Q: What does TASK give for vacant O site near the boundary between SiO₂ and GaN(11̄00) (distance to interface 2 = 3.5 Å, in a-SiO₂, Si coordination number 2) (remark: one site in one model; a metastable level in HSE06; the same calculation in HSE06 missed its lab check)?
A: The (+2/+1) charge transition level above the VBM of GaN is 2.14 eV and the (+1/0) charge transition level above the VBM of GaN is 0.80 eV.